Simulation summary

HSE06+SOC run on strontium titanium oxide (Sr2Ti3O8) (C2/m), positive charge carriers (holes) finished: Seebeck coefficient α for a doping density of 1e+18/cm³ at 300 K = 691 μV/K, Seebeck coefficient α for a doping density of 1e+19/cm³ at 300 K = 492 μV/K, Seebeck coefficient α for a doping density of 1e+20/cm³ at 300 K = 296 μV/K, Seebeck coefficient α for a doping density of 1e+21/cm³ at 300 K = 118 μV/K
r2SCAN+SOC run on strontium phosphide (Sr5P4) (Cmce), positive charge carriers (holes) (remark: The undoped crystal's own electrons and holes change the coefficient by 10 μV/K or more up to 10¹⁸ per cm³ at 900 K, and the second set's often at heavier doping and lower temperature too. Those values hang on the gap, and on giving electrons and holes the same relaxation time. r2SCAN usually makes a gap too narrow. HSE06 gives these bands a gap of 1.49 eV) finished: Seebeck coefficient α for a doping density of 1e+18/cm³ at 300 K = 537 μV/K, Seebeck coefficient α for a doping density of 1e+19/cm³ at 300 K = 340 μV/K, Seebeck coefficient α for a doping density of 1e+20/cm³ at 300 K = 151 μV/K, Seebeck coefficient α for a doping density of 1e+21/cm³ at 300 K = 21 μV/K
r2SCAN+SOC run on tetragonal sodium tetrahydroborate (P4_2/nmc), positive charge carriers (holes) finished: Seebeck coefficient α for a doping density of 1e+18/cm³ at 300 K = 669 μV/K, Seebeck coefficient α for a doping density of 1e+19/cm³ at 300 K = 471 μV/K, Seebeck coefficient α for a doping density of 1e+20/cm³ at 300 K = 277 μV/K, Seebeck coefficient α for a doping density of 1e+21/cm³ at 300 K = 119 μV/K
r2SCAN+SOC run on barium lutetium oxide (BaLu2O4) (Pnma), positive charge carriers (holes) finished: Seebeck coefficient α for a doping density of 1e+18/cm³ at 300 K = 662 μV/K, Seebeck coefficient α for a doping density of 1e+19/cm³ at 300 K = 465 μV/K, Seebeck coefficient α for a doping density of 1e+20/cm³ at 300 K = 274 μV/K, Seebeck coefficient α for a doping density of 1e+21/cm³ at 300 K = 108 μV/K
r2SCAN+SOC run on ZnInGaTeS3 (P1), positive charge carriers (holes) finished: Seebeck coefficient α for a doping density of 1e+18/cm³ at 300 K = 559 μV/K, Seebeck coefficient α for a doping density of 1e+19/cm³ at 300 K = 365 μV/K, Seebeck coefficient α for a doping density of 1e+20/cm³ at 300 K = 200 μV/K, Seebeck coefficient α for a doping density of 1e+21/cm³ at 300 K = 78 μV/K
r2SCAN+SOC run on Zn2Ge3O8 (P4_332), n-type conduction finished: Seebeck coefficient α for a doping density of 1e+18/cm³ at 300 K = -335 μV/K, Seebeck coefficient α for a doping density of 1e+19/cm³ at 300 K = -154 μV/K, Seebeck coefficient α for a doping density of 1e+20/cm³ at 300 K = -41 μV/K
HSE06+SOC run on Cu2CdSiTe2Se2 (Fmm2), positive charge carriers (holes) finished: Seebeck coefficient α for a doping density of 1e+18/cm³ at 300 K = 404 μV/K, Seebeck coefficient α for a doping density of 1e+19/cm³ at 300 K = 220 μV/K, Seebeck coefficient α for a doping density of 1e+20/cm³ at 300 K = 102 μV/K, Seebeck coefficient α for a doping density of 1e+21/cm³ at 300 K = 62 μV/K
HSE06+SOC run on mercury tin sulfide (HgSnS) (P2_1/m), positive charge carriers (holes) finished: Seebeck coefficient α for a doping density of 1e+18/cm³ at 300 K = 48 μV/K, Seebeck coefficient α for a doping density of 1e+19/cm³ at 300 K = 50 μV/K, Seebeck coefficient α for a doping density of 1e+20/cm³ at 300 K = 58 μV/K, Seebeck coefficient α for a doping density of 1e+21/cm³ at 300 K = 13 μV/K
r2SCAN+SOC run on langasite-type STGS, n-type conduction finished: Seebeck coefficient α for a doping density of 1e+18/cm³ at 300 K = -458 μV/K, Seebeck coefficient α for a doping density of 1e+19/cm³ at 300 K = -264 μV/K, Seebeck coefficient α for a doping density of 1e+20/cm³ at 300 K = -107 μV/K, Seebeck coefficient α for a doping density of 1e+21/cm³ at 300 K = -42 μV/K
r2SCAN+SOC run on barium silver arsenide (BaAgAs) (P6_3/mmc), positive charge carriers (holes) (remark: The undoped crystal's own electrons and holes change the coefficient by 10 μV/K or more up to 10¹⁸ per cm³ at 600 K and up to 10¹⁹ at 900 K, and the second set's often at heavier doping and lower temperature too. Those values hang on the gap, and on giving electrons and holes the same relaxation time. r2SCAN usually makes a gap too narrow. HSE06 gives these bands a gap of 0.65 eV) finished: Seebeck coefficient α for a doping density of 1e+18/cm³ at 300 K = 292 μV/K, Seebeck coefficient α for a doping density of 1e+19/cm³ at 300 K = 155 μV/K, Seebeck coefficient α for a doping density of 1e+20/cm³ at 300 K = 61 μV/K
r2SCAN+SOC run on neodymium ditelluride (NdTe2) (P4/nmm), n-type conduction (remark: The undoped crystal's own electrons and holes change the coefficient by 10 μV/K or more up to 10²⁰ per cm³ at 300 K, up to 10²¹ at 600 K and up to 10²¹ at 900 K, and the second set's often at heavier doping and lower temperature too. Those values, of which some even have their sign reversed, hang on the overlap, and on giving electrons and holes the same relaxation time. r2SCAN can close a real gap) finished: Seebeck coefficient α for a doping density of 1e+18/cm³ at 300 K = 1 μV/K, Seebeck coefficient α for a doping density of 1e+19/cm³ at 300 K = 1 μV/K, Seebeck coefficient α for a doping density of 1e+20/cm³ at 300 K = 1 μV/K, Seebeck coefficient α for a doping density of 1e+21/cm³ at 300 K = -1 μV/K
HSE06 run on thallium neodymium selenide (TlNdSe2) (R-3m), n-type conduction finished: Seebeck coefficient α for a doping density of 1e+18/cm³ at 300 K = -598 μV/K, Seebeck coefficient α for a doping density of 1e+19/cm³ at 300 K = -401 μV/K, Seebeck coefficient α for a doping density of 1e+20/cm³ at 300 K = -212 μV/K, Seebeck coefficient α for a doping density of 1e+21/cm³ at 300 K = -68 μV/K